First-principles data

Calculations on Mg3Cd3Se2S4 (P-4m2, no. 115) with r²SCAN+rVV10 yield a formation energy from the elements of -1.18 eV atom⁻¹.

Calculations on Re3SiAs6 (I4/mmm) with HSE06 yield a calculated lowest direct bandgap of 0.68 eV.

Calculations on ThRhSn (P-62m, no. 189) with r2SCAN yield a volume per atom of 22.6 A^3/atom.

With r²SCAN+U, we obtain for alpha-manganous sulfate a net spin moment of 0.00 Bohr magnetons per atom.

With r2SCAN, we obtain for HoPt2Si2 (I4/mmm, no. 139) (remark: 4f moments left out) a net spin moment of 0.00 Bohr magnetons per atom.

Calculations on Cs2NaInSb2 (Ibam, no. 72) with HSE06 yield a calculated E_gap of 1.29 eV.

Calculations on LiScZrO4 (P2/c, no. 13) with HSE06 yield a calculated E_gap of 5.79 eV.

With r²SCAN+rVV10, we obtain for Na5Ag2Cl7 (R-3m, no. 166) a density ρ of 3.22 g/cm3, an energy above the convex hull of competing phases of 4 meV/atom and a cohesive energy Ec of 3.24 eV atom⁻¹.